First-principles data

PBEsol gives WHf₂O₆ in C2, No. 5 a calculated smallest direct gap of 0.714 eV. r2SCAN predicts that GaIn₃AlN₅ in R3m, No. 160 (-2.25% [112̄0] uniaxial strain) has a calculated smallest direct gap of 0.345 eV. r2SCANh predicts that In₂Al₄As₅Bi in P3m1, No. 156 (-0.75% isotropic strain within the (0001) plane) has a calculated band gap of 0.73 eV. r2SCAN predicts that Cs2HfF4Cl2 in C2/m has an average volume per atom of 25.0 Å^3/atom. BEEF-vdW predicts that LaCr2Si2 in I4/mmm (+1.6% uniaxial strain along [110]) has a calculated band gap of 0.00 eV. HSE06 gives CoPt₃Ni₂V₃ in Imm2, No. 44 (remark: doubtful: it includes the strain energy of another functional's geometry) a ΔHf of 0.16 eV per atom. LDA predicts that Mn₅Pt₄Au in P4/mmm, No. 123 (non-spin-polarized) has a density of states within about 0.4 eV of the Fermi energy of 1.782 states/eV per atom. HSE06 predicts that ThSnTe3 in P21/m has an average volume per atom of 34.0 Å^3/atom. r2SCAN+SOC gives Pt₂SnSi₂ in P6₃/mmc, No. 194 an average volume per atom of 17.6 Å^3/atom. PET-OMAD-S (machine-learned potential) predicts that In₃Al₂As₂Sb₃ in Cm, No. 8 (+2% isotropic strain within the (001) plane) has an average volume per atom of 30.2 Å^3/atom. mTASK gives HT-TiPtGe (remark: doubtful: the average over energy may be far from the value at the Fermi level itself, and can even change the other way) a density of states within about 0.4 eV of the Fermi energy of 0.307 states/eV per atom. PBEsol gives Mn₄HgO₅ in I4/m, No. 87 an average volume per atom of 11.7 Å^3/atom.